Simulation summary

4H-SiC (P63mc), N on C's site next to interstitial F, 4H polytype, charge +1, spin 1/2, on the quasi-cubic site of C, about Cs symmetry / r2SCAN on HSE06 geometries (remark: this charge is never the stable one) / net spin on all the C atoms: 0.28 electrons / net spin on all the F atoms: 0.08 electrons / net spin on all the N atoms: 0.61 electrons / net spin on all the Si atoms: 0.03 electrons
oxygen vacancy in amorphous indium–gallium oxide (In:Ga atomic ratio 3:1), realization no. 5 of the 180-atom cell / r²SCAN (remark: a learned potential made the glass; not checked against measurements) / mean energy over all O sites, relative to the most stable form found (charge +2, each only locally relaxed): 1.76 eV / standard deviation of the energy over all O sites (charge +2, each only locally relaxed): 0.81 eV
gas-phase SH⁺ formation via e⁻ + HSCH2CH2SH → CH2CH2SH + SH⁺ + 2e⁻, parent molecule: 1,2-ethanedithiol / B2GP-PLYP-D3(BJ)//ωB97X-D3(BJ) (remark: not checked against measurements) / thermochemical threshold energy at 0 K: 13.32 eV
O DB (two Hf backbonds) + H near the a-HfO2/ML-WS2 interface, 1.2 Å deep in a-HfO2, measured from interface 1 / r2SCAN+rVV10 (remark: one site in one model; a lower structure may be missing; not checked against measurements) / passivation reaction energy (negative if exothermic) exchanging atoms with H2 molecules (Fermi level at mid-gap of monolayer WS2): -1.58 eV
initially bare AlN(10-10), after replacing 4.3 N per nm² by 3 Cl each, removal of one surface atom as AlCl3(g), 0.93 nm² cell / HSE06//r2SCAN+rVV10 (remark: not checked against measurements; a rebuilt layer, which a real surface needn't reach; an upper bound) / removal energy (at the easiest site found, with any ligands taken from the surface): 0.91 eV
O(2×1)/Mo(110) with threefold-hollow adsorption at θ_O = 0.5, C atom (in CO; bonded to O, and to 3 Mo of the surface) of reacted W(CO)6 (split into C5O5W (on Mo and O) and CO (on Mo)), adsorption density 0.89 nm⁻² / r2SCAN ΔSCF on r2SCAN+rVV10 geometries (remark: its lab check passed, but had no case like this; other products may be lower) / core-level C 1s binding energy (from the Fermi level, calibrated to one measured line): 285.12 eV
Al adatom on freestanding perfect graphene, biaxially stretched by 2% / rev-vdW-DF2 on r2SCAN+rVV10 geometries (remark: not checked against measurements) / barrier to pass through the sheet from where it lands: 8.42 eV
loss of one F atom from adsorbed CF3CO to the Ru(0001) surface, leaving CF2CO* and F* / RPBE//rev-vdW-DF2 (remark: not checked against measurements) / reaction energy (each species adsorbed separately): -0.25 eV
c-BN, O_i, charge state -2, free-carrier scattering neglected / r2SCAN + T-matrix and Boltzmann transport (remark: this method missed its lab check on dopants that give free carriers; the defect's scattering is probably a little low) / lattice thermal conductivity at 300 K (1e17 defects/cm³): 811 W/(m K) / lattice thermal conductivity at 300 K (1e18 defects/cm³): 784 W/(m K) / lattice thermal conductivity at 300 K (1e19 defects/cm³): 618 W/(m K) / lattice thermal conductivity at 300 K (1e20 defects/cm³): 297 W/(m K) / lattice thermal conductivity at 300 K (1e21 defects/cm³): 115 W/(m K)
(111)-oriented bixbyite In2O3 with a clean surface, top In atom (originally bonded to 5 O) carrying 3 hfac (the surface has 3 H on its O atoms), cell area 1.78 nm² / r2SCAN+rVV10 (remark: a state may be metastable; crowded by its periodic images) / Bader charge of the In atom: 2.04 e / total Bader charge of the ligands: -2.49 e / outward displacement of the In atom: 1.19 Å / length of the In atom's shortest bond to the surface: 2.08 Å / number of the In atom's remaining bonds to the surface: 3
tetragonal WSi2 (I4/mmm), Ru_Si, chemical potentials bounded by the elemental phases or spontaneous vacancy formation, competing compounds not considered / RPBE on r2SCAN geometries (remark: not checked against measurements; may not be converged with the cell's size) / solution energy (W-rich, Ru from bulk Ru): 2.37 eV / solution energy (Si-rich, Ru from bulk Ru): 2.82 eV
pristine Co(0001), reaction [C2H3O2]* + HfCl4 → Cl* + [C2H3O2]HfCl3* at a full inhibitor layer of acetic acid (bound by AcOH → C2H3O2* + ½ H2; 6.8 per nm²), 1.47 nm² periodic slab, gas held at 10 Pa / transition-state theory on rev-vdW-DF2//r2SCAN+rVV10 (remark: not checked against measurements; from a constrained structure, not a true saddle; the top may be a constrained point on the way into the layer; with estimated vibrations) / log10 of the reverse rate constant in s⁻¹ (250 °C): 6.9 / log10 of the forward rate per site in s⁻¹, ignoring the reverse reaction (250 °C): 3.8
otherwise hydrogen-covered silicon (110) surface, reaction SiH2Cl2(g) → SiH2Cl* + Cl* (dissociative adsorption; SiH2Cl goes to the Ge atom and Cl to the Si atom) at two bonded surface atoms (bare Si and bare Ge), surface supercell of 1.25 nm² / HSE06-D3(BJ)//r2SCAN+rVV10 (remark: r2SCAN+rVV10 missed its lab check on barriers) / activation barrier (from the adsorbed state): 0.17 eV / transition-state energy (relative to the separated reactants): -0.34 eV / reverse barrier: 1.90 eV / overall barrier (largest rise from any state to a later one): 0.17 eV
rutile cell of 8 TiO2 formula units with substitution of 2 Al for Ti and 2 F for O, energetically preferred among the configurations studied, no residual stress, space group No. 8 (Cm), a ≤ b (ideal rutile host axes), monodomain at 0 K with strain held fixed / LDA (remark: the same calculation in r2SCAN+rVV10 missed its lab check; undoped rutile TiO2 comes out much too soft) / lowest principal static permittivity: 35.1 / middle principal static permittivity: 52.5 / highest principal static permittivity: 67.4
a-InGaZnO4, Zn atom (bonded to 4 O; 3.65 Å from the defect) at an O vacancy holding one H (charge +1; as H on metal; the missing O was bonded to 1 Ga and 2 Zn; nearest metals Zn at 1.9 Å, Zn at 2.1 Å, Ga at 2.1 Å, Zn at 2.8 Å and In at 3.3 Å) / LAK on r2SCAN geometries (remark: such values missed their lab check; a learned potential made the glass; includes a lasting rearrangement of the glass) / quadrupole coupling C_Q of ⁶⁷Zn: -24.3 MHz
amorphous Si3N4 with 4.3 NH2 and 4.3 NH per nm², reaction N-H* + HfCp2Cl2 → N-Hf(C5H5)2Cl* + HCl (HfCp2Cl2 = dichlorobis(cyclopentadienyl)hafnium) at a full inhibitor layer of acetylacetone (enol) (bound by Hacac + NH2* → C5H7O2* + NH3; 3.4 per nm²), less one molecule per cell,, 1.16 nm² cell, gas at 10 Pa / transition-state theory on ωB97M-V//r2SCAN+rVV10 (remark: not checked against measurements; from a constrained structure, not a true saddle; its edge-sharing tetrahedra may be unusually reactive; one patch of a glass that a learned potential made; the products lie above the transition state; the slab has a lower form; with estimated vibrations) / Arrhenius activation energy of the reaction from the adsorbed state (250 °C): 2.59 eV / log10 of the rate constant of the reaction from the adsorbed state in s⁻¹ (250 °C): -13.6 / log10 of the reaction probability per collision (250 °C): -21.6
non-crystalline SiO2 with 4.1 surface OH groups per square nanometer, reaction O-H* + RuO4 → O-RuO3(OH)* at a full inhibitor layer of CF3COOH (bound by CF3COOH + OH* → C2O2F3* + H2O; 3.4 per nm²), 1.45 nm² periodic slab, gas held at 10 Pa / transition-state theory on optB88-vdW//r2SCAN+rVV10 (remark: not checked against measurements; one patch of a glass that a learned potential made; the slab has a lower form; with estimated vibrations) / Arrhenius activation energy of the reaction from the adsorbed state (250 °C): 1.68 eV / log10 of the rate constant of the reaction from the adsorbed state in s⁻¹ (250 °C): -5.0 / log10 of the reverse rate constant in s⁻¹ (250 °C): 12.5 / log10 of the forward rate per site in s⁻¹, ignoring the reverse reaction (250 °C): -12.5
aqueous reaction H3PO4 + H12N4O2Si4 (SMILES O[Si]1(O)N[SiH2]N[SiH2]N[SiH2]N1) → Si(OH)2(OP(O)(OH)2)(NHSiH2NHSiH2NHSiH2NH2), un-ionized molecules at 1 M in pure water, without explicit solvation / PBE0-D3(BJ)/SMD//B3LYP-D4 (remark: checked against only a few measurements) / Gibbs energy of reaction at 25 °C: -60.2 kJ/mol
5-layer stack of WS2 in AbA BcB CbC BaB AbA stacking, stacking order: bottom → top, anions: uppercase / LDA (remark: not checked against measurements; the LDA lacks long-range dispersion) / interlayer binding energy (per interface): 12.39 meV/Å²
Rh(111) + 4.0 F nm⁻² (terrace), etch step *RhF + *F → RhF2(g) (the Rh is an adatom, and takes F from the terrace), cell area 0.99 nm² / transition-state theory on RPBE//r2SCAN+rVV10 (remark: not checked against measurements; its electronic state is in doubt; r2SCAN+rVV10's magnetism here may be an artefact; the products lie above the transition state; the saddle may be that of another motion) / log10 of the rate constant of crossing the barrier in s⁻¹ (25 °C): 10.2 / log10 of the rate constant of crossing the barrier in s⁻¹ (250 °C): 11.2 / log10 of the rate constant of crossing the barrier in s⁻¹ (600 °C): 11.7
the gas-phase reaction AlMe2(NiPr2) → AlHMe2 + iPrN=CMe2 / transition-state theory on PBE0-D3(BJ) (remark: not checked against measurements; the saddle lies below the separated products) / log10 of the high-pressure rate constant in s⁻¹ (200 °C): -0.8 / log10 of the high-pressure rate constant in s⁻¹ (300 °C): 1.6 / log10 of the high-pressure rate constant in s⁻¹ (400 °C): 3.4
W_In near the a-HfO2/a-In3GaZn2O8 interface, 1.3 Å deep in a-In3GaZn2O8, measured from interface 1 / r²SCAN (remark: one site in one model; shallow levels aren't counted; includes a wider rearrangement of the stack) / stable charge across the gap of amorphous In3GaZn2O8: 3 e
H_i defect in amorphous In-Ga-Zn oxide, cation ratio In:Ga:Zn = 2:1:3, realization no. 2 of the 162-atom cell / DD-PBE0 (remark: a learned potential made the glass; the activation energy is too high, to judge by measurements) / long-range migration barrier from the deepest site (charge +1): 1.23 eV
subsurface C interstitial in Ta(110), energetically most favourable site 2.15–4.3 Å into the slab, at 1.6 C atoms per square nanometre / rev-vdW-DF2 / vibrational frequency of C in the fixed host (lowest of three modes): 562 cm⁻¹ / vibrational frequency of C in the fixed host (middle of three modes): 574 cm⁻¹ / vibrational frequency of C in the fixed host (highest of three modes): 814 cm⁻¹